{"compound": "a-InGaZnO4 (cooling rate 270 K/ps)", "system": "O atom (bonded to 2 In and 1 Zn; 2.42 Å from the defect) at an O vacancy (charge +2; the missing O was bonded to 3 In; nearest metals In at 2.3 Å, In at 2.5 Å, In at 2.7 Å, In at 3.2 Å and Ga at 3.5 Å)", "method": "LAK on r2SCAN geometries", "remark": "such values missed their lab check; a learned potential made the glass", "nuclear quadrupole coupling constant C_Q of ¹⁷O [MHz]": 6.06}
{"compound": "amorphous In-Zn oxide (In:Zn = 1:1)", "system": "O atom (bonded to 1 In and 3 Zn; 3.82 Å from the defect) at interstitial H (charge +1; as a hydroxyl; nearest metals Zn at 2.2 Å, Zn at 2.4 Å, Zn at 2.5 Å, In at 2.6 Å and In at 2.7 Å)", "method": "r²SCAN", "remark": "such values missed their lab check; a learned potential made the glass; includes a lasting rearrangement of the glass", "nuclear quadrupole coupling constant C_Q of ¹⁷O [MHz]": 2.99, "EFG tensor asymmetry": 0.05}
{"compound": "amorphous phase of In-Ga-Zn-O with 3:1:2 cation stoichiometry", "system": "O atom (bonded to 1 Ga and 3 Zn; 3.10 Å from the defect) at an O vacancy holding one H (charge +1; as H on metal; the missing O was bonded to 1 In, 1 Ga and 2 Zn; nearest metals Ga at 1.7 Å, In at 2.2 Å, Zn at 2.9 Å, Zn at 3.0 Å and Zn at 3.0 Å)", "method": "HSE06 on r2SCAN geometries", "remark": "such values missed their lab check; a learned potential made the glass; includes a lasting rearrangement of the glass", "nuclear quadrupole coupling constant C_Q of ¹⁷O [MHz]": -3.34}
{"compound": "amorphous Ga2O3", "system": "O atom (bonded to 3 Ga at 1.87 to 1.89 Å), defect-free, quenched sample 3", "method": "LAK on r2SCAN geometries", "remark": "such values missed their lab check; a learned potential made the glass", "nuclear quadrupole coupling constant C_Q of ¹⁷O [MHz]": 5.83}
{"compound": "amorphous Ga-Zn oxide (Ga:Zn = 2:1)", "system": "O atom (bonded to 2 Ga and 2 Zn; 3.80 Å from the defect) at an O vacancy (charge 0; the missing O was bonded to 2 Ga and 2 Zn; nearest metals Ga at 1.4 Å, Ga at 1.6 Å, Zn at 2.1 Å, Zn at 2.6 Å and Ga at 3.4 Å)", "method": "LAK on r2SCAN geometries", "remark": "such values missed their lab check; a learned potential made the glass; the sign means little, as η is near 1", "nuclear quadrupole coupling constant C_Q of ¹⁷O [MHz]": 2.13}
{"compound": "amorphous In-Ga-Zn oxide (In:Ga:Zn = 1:1:2)", "system": "O atom (bonded to 4 In; 3.47 Å from the defect) at interstitial H (charge +1; as a hydroxyl; nearest metals Zn at 2.2 Å, Zn at 2.5 Å, Zn at 2.5 Å, In at 2.7 Å and Zn at 3.1 Å)", "method": "LAK on r2SCAN geometries", "remark": "such values missed their lab check; a learned potential made the glass", "nuclear quadrupole coupling constant C_Q of ¹⁷O [MHz]": 1.85}
{"compound": "amorphous phase of In-Ga-Zn-O with 1:3:2 cation stoichiometry", "system": "O atom (bonded to 2 Ga and 1 Zn at 1.83 to 2.00 Å), non-defective cell, melt-quench realization 2", "method": "LAK on r2SCAN geometries", "remark": "such values missed their lab check; a learned potential made the glass", "nuclear quadrupole coupling constant C_Q of ¹⁷O [MHz]": 5.00}
{"compound": "amorphous phase of In-Ga-Zn-O with 4:2:3 cation stoichiometry", "system": "O atom (bonded to 4 Zn at 1.90 to 2.01 Å), non-defective cell, melt-quench realization 1", "method": "HSE06 on r2SCAN geometries", "remark": "such values missed their lab check; a learned potential made the glass", "nuclear quadrupole coupling constant C_Q of ¹⁷O [MHz]": -2.60}